Computed values

* Pb2CdSSe2 [Imm2, orthorhombic]: DFT-r2SCAN lattice constant a 4.169 Å, lattice constant b 6.017 Å, lattice constant c 12.59 Å
* Y5Si3 [Fmmm, orthorhombic], gallium incorporated on the silicon sublattice (Ga(Si)) (10-fold site), 1/12 substitution: DFT-r2SCAN lattice constant a 10.71 Å, lattice constant b 10.72 Å, lattice constant c 13.64 Å, mean distance from the doped site to its 10 nearest neighbours 3.211 Å, change in volume per atom 0.662 %